{"compound": "V₂Ti₄Ba₃O₁₅", "space_group": "No. 5", "method": "PBE+U", "maximum atom-resolved spin moment [μB]": 1.020}
{"compound": "In₈TlGdSe₆", "space_group": "No. 87", "method": "PBE+U", "maximum atom-resolved spin moment [μB]": 6.870}
{"compound": "Co₂FeAs₂O₉", "space_group": "No. 108", "method": "PBE+U", "maximum atom-resolved spin moment [μB]": 3.690}
{"compound": "CrNbO4", "space_group": "I-4m2", "method": "TPSS", "maximum atom-resolved spin moment [μB]": 2.779}
{"compound": "Fe₂BiLaO₆", "space_group": "No. 155", "system": "magnetic moments reversed on every other (0001) plane", "method": "DFT (PBE)", "maximum atom-resolved spin moment [μB]": 3.783}
{"compound": "VMg₄N₄", "space_group": "No. 215", "system": "magnetic moments reversed on every other (110) plane", "method": "DFT (PBEsol)", "maximum atom-resolved spin moment [μB]": 0.826, "relative energy vs. FM start [meV per V atom]": 52.77}
{"compound": "Cu₃TiO₄", "space_group": "No. 10", "system": "at 1.5 GPa", "method": "HSE06 hybrid DFT", "maximum atom-resolved spin moment [μB]": 0.725}
{"compound": "CoC2N2S2", "system": "sheet", "method": "DFT-LDA", "maximum atom-resolved spin moment [μB]": 0.701}